Computed values

gas-phase dissociative attachment (e + InCl$_{2}$(OH) → OH⁻ + InCl$_{2}$) was studied in CCSD(T)//ωB97X-D3(BJ) (remark: not checked against measurements), where its minimum energy thermochemically required for the reaction at 0 K equals 1.78 eV.

the gas-phase dissociative ionization e⁻ + Sn(acac)2 → Sn(acac) + acac⁺ (rearranged) + 2 e⁻ (acac: acetylacetonato) was studied in r²SCAN-D4//ωB97X-D3(BJ) (remark: not checked against measurements), where its minimum energy thermochemically required for the reaction at 0 K equals 11.97 eV.